{"compound": "rutile cobalt(II) fluoride", "method": "PBEsol", "second-order elastic constant C33 [GPa]": 206, "second-order elastic constant C44 [GPa]": 36.4, "second-order elastic constant C66 [GPa]": 84.9}
{"compound": "rock-salt ytterbium monoselenide", "method": "rVV10", "second-order elastic constant C33 [GPa]": 139, "second-order elastic constant C44 [GPa]": 28.0, "second-order elastic constant C66 [GPa]": 28.0}
{"compound": "monoclinic potassium lead chloride", "space_group": "P21/c, No. 14", "method": "rVV10", "second-order elastic constant C33 [GPa]": 39.5, "second-order elastic constant C44 [GPa]": 12.7, "second-order elastic constant C66 [GPa]": 15.9}
{"compound": "tetragonal cerium vanadate", "space_group": "I41/amd, No. 141", "method": "r2SCAN+D3", "second-order elastic constant C33 [GPa]": 289, "second-order elastic constant C44 [GPa]": 39.2, "second-order elastic constant C66 [GPa]": 7.1}
{"compound": "titanium tin carbide MAX phase", "method": "r²SCAN", "second-order elastic constant C33 [GPa]": 280, "second-order elastic constant C44 [GPa]": 102, "second-order elastic constant C66 [GPa]": 96.8}
{"compound": "cubic mercury telluride", "space_group": "F-43m, No. 216", "method": "MS2", "second-order elastic constant C33 [GPa]": 53.3, "second-order elastic constant C44 [GPa]": 21.1, "second-order elastic constant C66 [GPa]": 21.1, "expt.": "C44 20.4 GPa (single crystal, 290 K)"}
{"compound": "K", "space_group": "Im-3m", "method": "optB88-vdW", "second-order elastic constant C33 [GPa]": 4.5, "second-order elastic constant C44 [GPa]": 2.9, "second-order elastic constant C66 [GPa]": 2.9, "expt.": "C44 1.88 GPa (bcc, single crystal, 295 K, adiabatic)"}
{"compound": "Nb2AlC MAX phase", "space_group": "P63/mmc", "method": "PBE", "second-order elastic constant C33 [GPa]": 292, "second-order elastic constant C44 [GPa]": 139, "second-order elastic constant C66 [GPa]": 111}